Pb₈Te₃SeH₈ [C2/m, no. 12] by PET-OMat-S (machine-learned potential) => V/N 21 A^3/atom
Sn₂Nb₅V [P-4m2, no. 115], +0.8% (100) biaxial strain by PET-OMat-S (machine-learned potential) => V/N 19 A^3/atom
Nb₂TaHfS₈ [C2/m, no. 12], +2% (100) biaxial strain by r2SCAN+D3(BJ) => near-Fermi-level density of states (DOS, window half-width ≈ 0.4 eV) 0.399 states/eV per atom, elastic strain energy 9.683 meV/atom, average in-plane stress (tensile positive) 3.665 GPa
AuZrMg₂ [I4/mmm, no. 139], lattice fixed to that of Mg₂ZrCu by DFT-PBEsol => near-Fermi-level density of states (DOS, window half-width ≈ 0.2 eV) 0.637 states/eV per atom, VRH shear modulus G 35.97 GPa, Hill-averaged Young's modulus 96.43 GPa, C11 136.2 GPa, C12 71.72 GPa, C13 94.51 GPa